Compound & Case & Functional & Remark & Transition level above valence band of bixbyite In2O3 (+2/+1) [eV] & Transition level below conduction band of bixbyite In2O3 (+2/+1) [eV] & Transition level above valence band of amorphous Al2O3 (+2/+1) [eV] & Transition level below conduction band of amorphous Al2O3 (+2/+1) [eV] & Transition level above valence band of bixbyite In2O3 (+1/0) [eV] & Transition level below conduction band of bixbyite In2O3 (+1/0) [eV] \\
\hline
O vacancy near the amorphous-Al$_2$O$_3$/bixbyite-In$_2$O$_3$(001) interface & depth 4.8 Å in bixbyite In$_2$O$_3$ (from interface 2), 4-fold In-coordinated site & HSE & one site in one model; not converged with the cell's size; this method missed its lab check & 2.44 & 0.16 & 2.03 & 3.41 & 2.47 & 0.13 \\